Simulation summary

| formula | space group | case | theory | result |
|---|---|---|---|---|
| TaNi7As2 (100) surface | I4/mmm, tetragonal | 7.3 Å film | r2SCAN meta-GGA | density of states within about 0.2 eV of the Fermi level 0.592 states/eV per atom |
| KZnP | - | (11-20)-oriented film, about 8 Å thick, with Rb for the outermost K | HSE06 hybrid DFT | ionization potential 3.8 eV |
| Hf10Ge7 | P-31m, trigonal | - | HSE12s | density of states within about 0.4 eV of the Fermi level 0.436 states/eV per atom |
| Pb5S3Te2 | R-3m | (010) surface, 6.5 Å film | r2SCAN meta-GGA | mean distance to the nearest neighbour 2.836 Å; distance between the film's outermost nuclei 4.634 Å; shortest distance between two atoms 2.590 Å |